According to DFT (r2SCAN), SrPdZn3 (Cmcm) has a states at the Fermi level of 0.42 per eV per atom.

At the r2SCAN+rVV10 level, Cs2TiTeS2 (Cmcm) shows a mean Bader charge (Cs) of 0.78 e, a mean Bader charge (Ti) of 1.76 e, a mean Bader charge (Te) of -1.06 e and a mean Bader charge (S) of -1.13 e.

At the DFT (r2SCAN) level, MgRuIrSn (F-43m) shows an elastic constant (C11) of 309 GPa, an elastic constant (C12) of 128 GPa and an elastic constant (C44) of 116 GPa.

According to r2SCAN+rVV10, Cs5HBr4 (I4/mmm) has a mean electron mass of 0.59 m_e.

At the r2SCAN+rVV10 level, C20H26CoF8N4O10 (P-1) shows a distance to the next valence band of its spin of 0.04 eV and a distance to the valence top of the other spin of 0.66 eV.

At the DFT (r2SCAN) level, Y3Ir2Si (Pnma) shows a nearest neighbours (Ir–Si) of 2.34 Å and a nearest neighbours (Y–Ir) of 2.84 Å.

According to r2SCAN+U+rVV10, Na2PbVBr6 (R3) has an electron mass (in the ab plane) of 1.1 m_e and an electron mass (along c) of 1.2 m_e.

According to DFT (r2SCAN), YScHf2N4 (Imma) has a daylight through a 10 nm film of 90 %, a width of hyperbolic range of 0.00 eV and a mean interband ε2 from 800 to 2500 nm of 3.1.

At the r2SCAN with spin–orbit coupling level, NaTl2RhCl6 (Fm-3m) shows a valence spin splitting of 0.00 meV, a valence spin splitting coefficient α of 0.00 eV Å, a conduction spin splitting of 0.00 meV and a conduction spin splitting coefficient α of 0.00 eV Å.

According to DFT (r2SCAN), Cs3MnH6 (Fm-3m) has a colour CIELAB (L*) of 32, a colour CIELAB (a*) of -1, a colour CIELAB (b*) of -8 and a colour CIELAB (C*) of 8.

According to DFT (r2SCAN), Zr2MoAl3 (R-3m) has a reflectance (450 nm) of 51 %, a reflectance (550 nm) of 50 %, a reflectance (633 nm) of 55 % and a reflectance (650 nm) of 56 %.

At the r2SCAN+rVV10 shifted to the HSE06 gap level, C9H10ClN3O (P-1) shows a refractive index at 589 nm (at 32° from b) of 1.63, a refractive index at 589 nm (at 36° from a) of 1.78 and a refractive index at 589 nm (at 55° from a) of 1.90.

At the DFT (r2SCAN) level, ScNiSb (P63/mmc) shows a permittivity at 633 nm (ε1) of 4.0 and a permittivity at 633 nm (ε2) of 15.

According to DFT (r2SCAN), Zr8Ga4CN3 (P-3m1) (remark: metallic, and in good metals electrons carry most of the heat) has a bulk over shear modulus of 1.54, a longitudinal sound speed of 6.44 km/s, a transverse sound speed of 3.79 km/s, a mean sound speed of 4.21 km/s, a Debye temperature of 494 K and a minimum lattice thermal conductivity of 1.2 W/(m K).

According to DFT (r2SCAN), LaNi4Zn8 (I4/mmm) has a mean Bader charge (La) of 1.45 e, a mean Bader charge (Ni) of -0.40 e and a mean Bader charge (Zn) of 0.02 e.

According to DFT (r2SCAN), Li3Pa2USe6 (C2/m) has a net moment of 0.00 μB/atom.